- clean Cu(111) vs. amorphous SiO2 with 4.1 OH/nm², initial uptake of isopropoxodimethylaluminium after the inhibitor (dimethylamino)trimethylsilane (100 Pa; a full layer wherever it stays), at 10 Pa precursor: transition-state theory on optB88-vdW//r2SCAN+rVV10 (no better than guessing on published processes) (remark: r2SCAN+rVV10 missed its lab check on sticking probabilities; first steps on ideal surfaces, not a film's selectivity; one patch of a glass that a learned potential made; the reference surface relaxed to a lower form; the slab has a lower form; this approach missed its lab check on selectivity; uptake on Cu(111) may be too high; uptake on SiO2 is rough) log10(R_Cu(111)/R_SiO2) for uptake at 150 °C 8.8, log10(R_Cu(111)/R_SiO2) for uptake at 250 °C 8.3